Computed values

interstitial O near the interface of Al2O3 on cation-terminated In0.5Ga0.5As(001), 0.7 Å into the In0.5Ga0.5As from interface 2, the lower cation-terminated (001) face of In0.5Ga0.5As against Al2O3, bonded to 1 As + 1 In at charge +2, bonded to 1 Al + 1 Ga + 1 In at charge -2
functional: hybrid DFT (HSE06)
remark: one site in one model; includes a wider rearrangement of the stack; the defect moves or rebonds away from this site; a charge may be bound only by the small cell; its depth differs with its charge; this method missed its lab check
E(0/-2) − EV, with EV of In0.5Ga0.5As: 0.50 eV
distance below the In0.5Ga0.5As CBM of the Fermi level at which charge states 0 and -2 have equal formation energy: 0.02 eV
(0/-2) charge transition level above the VBM of amorphous Al2O3: 2.43 eV
E_CBM(a-Al2O3) − ε(0/-2): 3.01 eV